DFT results

We ran GGA-PBEsol on the (001) surface of Pd8AuIn2 [C2/m] (12.1 Å film) and found that its density of states within about 0.2 eV of the Fermi level is 0.668 states/eV per atom.
When the (10-10) surface of IrPt2 [P-3m1] (16.7 Å film) is calculated with GGA-PBEsol, the surface energy is 2.29 J/m2.